When the second transition state in the aqueous cleavage of the Si-Si bond of SiH(OSiH3)(SiH3)-SiH3 (a cluster model of silicon's native oxide) by water (helped by H3PO4) (3 further explicit waters, etchant at 1 mol/L, associative path; at this point: Si-Si breaks) is calculated with ωB97M-V/SMD//B3LYP-D4, the Wiberg bond order (WBO) of the silicon–silicon bond to the leaving group is 0.21, the partial charge on the central Si from IAO population analysis is 1.12 e and the q_IAO(leaving Si) is -0.25 e.